Computed values

formula; system; theory; remark; avg. bond distance for Er [Å]; shortest bond distance involving erbium [Å]; effective coordination number (ECN) of erbium; maximum Er displacement from the ideal position [Å]; avg. bond distance for Ti [Å]; shortest bond distance involving titanium [Å]
rutile TiO₂ supercell (12 formula units) containing 1 oxygen vacancy and 2 Er substituting for Ti; lowest-energy configuration found, zero stress, space group Pm; r²SCAN+rVV10; "not checked against measurements; the rutile cell can't hold a distortion that may lower it; its symmetry isn't settled"; 2.204; 2.166; 6; 0.16; 1.918; 1.740